First-principles data

Crystal & Symmetry & System & experiment & Method & Remark & Result \\
\hline
tetragonal InScLu$_2$N$_4$ & I-4m2 & -1.5% biaxial strain in the (110) plane & - & DFT-PBEsol & - & a 4.634 angstrom; cell parameter along the c axis 9.127 angstrom; crystal density 9.590 g cm⁻³; average nearest-neighbor distance 2.257 angstrom; shortest Sc–neighbor distance in the first coordination shell 2.226 angstrom; longest Sc–neighbour distance in the first coordination sphere 2.317 angstrom \\
tetragonal HfO$_2$ & P4$_2$/nmc & +2.25% biaxial strain in the (001) plane, other dimensions held & unstrained HfO2 (phase not stated): smallest direct gap 5.9 eV & DFT-PBE & - & computed min. direct gap 4.312 eV \\
monoclinic Sn$_3$Si$_2$ & Cm & -2% biaxial strain in the (001) plane & - & SevenNet-0 (machine-learned potential) & - & V/N 28.7 Å³/atom \\
rosiaite-type NiSb$_2$O$_6$ & P-31m & - & - & SevenNet-0 (machine-learned potential) & - & compression modulus 124 GPa \\
rock-salt MgS & - & - & - & DFT-PBEsol & - & computed min. direct gap 3.697 eV \\
orthorhombic Hf$_3$SrBa$_2$O$_9$ & Amm2 & on the lattice of Ba2SrTi3O9 & - & DFT-r2SCAN & - & m$_e$* 0.45 m_0 \\
trigonal In$_2$AsSb & P3m1 & - & - & DFT-PBE & without LO-TO splitting & highest-frequency Γ mode without LO–TO splitting 192 cm^-1 \\
Ba2Mn3Pd7O14 & C2/m & - & - & PBE+U & - & largest local magnetic moment (spin contribution) 4.520 Bohr magnetons \\
La4Zr3O12 & R-3 & - & - & DFT-PBEsol & - & a 5.805 angstrom; cell parameter along the c axis 26.39 angstrom; crystal density 6.606 g cm⁻³; average nearest-neighbor distance 2.139 angstrom; shortest Zr–neighbor distance in the first coordination shell 2.048 angstrom; longest Zr–neighbour distance in the first coordination sphere 2.160 angstrom \\
monoclinic SnCr$_2$Na$_2$O$_6$ & C2/m & - & - & DFT-r2SCAN & - & largest local magnetic moment (spin contribution) 2.920 Bohr magnetons \\
orthorhombic GaIn$_3$Te$_2$Se$_2$ & F222 & -2% uniaxial strain along [001] & - & DFT-HSE06 & - & computed bandgap 0.47 eV \\
trigonal Mn$_2$SeTe & P3m1 & - & - & DFT-PBE & not the ground state & net magnetic moment μ 2.49 Bohr magnetons per atom \\
monoclinic NbBiCl$_8$ & C2/m & - & - & PBE+D3(BJ) & - & V/N 27.7 Å³/atom \\
tetragonal AlGa$_2$SbAs$_2$ & I-4m2 & - & - & PET-OMAD-S (machine-learned potential) & - & modulus of rigidity (Hill average) 33.10 GPa; VRH Young's modulus 83.46 GPa; second-order elastic constant C$_{11}$ 108.0 GPa; second-order elastic constant C$_{12}$ 24.05 GPa; second-order elastic constant C$_{13}$ 43.64 GPa; second-order elastic constant C$_{33}$ 84.69 GPa \\
CrMoCN & P3m1 & +2% biaxial strain in the (0001) plane & - & DFT-PBEsol & - & V/N 11.1 Å³/atom \\
monoclinic ZnSiN$_2$ & P2$_1$/c & - & - & HSE06@PBE & - & computed min. direct gap 4.601 eV \\
rhombohedral Fe$_3$RuSi$_4$ & R3 & -1% biaxial strain in the (0001) plane & - & mBJ & - & computed min. direct gap 0.329 eV \\
tetragonal HfCrN$_2$ & P4/mmm & - & - & DFT-PBEsol & - & crystal density 10.46 g cm⁻³; average nearest-neighbor distance 2.159 angstrom; a 3.083 angstrom; cell parameter along the c axis 4.317 angstrom; mean distance d$_{avg}$ of the 6 nearest atoms from the Hf site 2.173 angstrom \\
trigonal ZnCdTe$_2$ & P3m1 & - & - & CHGNet 0.3.0+D3(BJ) (machine-learned potential) & without LO-TO splitting & highest-frequency Γ mode without LO–TO splitting 155 cm^-1 \\
Sr2PbSnO6 & P4/mmm & - & - & DFT-PBEsol & - & a 4.147 angstrom; cell parameter along the c axis 8.306 angstrom; crystal density 6.943 g cm⁻³; average nearest-neighbor distance 2.218 angstrom \\
rhombohedral ZrTiO$_4$ & R-3m & - & - & LAK & doubtful & m$_e$* 2.40 m_0 \\
cubic SiGe$_7$ & P-43m & +2% biaxial strain in the (110) plane, other dimensions held & - & DFT-r2SCAN & - & ΔE vs. the undeformed cell 10.62 meV per atom; average of the two in-plane principal stresses (tension taken as positive) 3.514 GPa \\
C54-TiSi$_2$ & - & +2% uniaxial strain along [001] & - & MS2 & - & average DOS within approximately ±0.2 eV of the Fermi level 0.369 states/eV per atom \\
SnNiHf half-Heusler & - & -1.5% uniaxial strain along [111] & - & PET-MAD-S 1.6 (machine-learned potential) & - & lowest q = 0 optical phonon frequency ν$_{opt}$ (minus sign if imaginary) 171.4 cm^-1 \\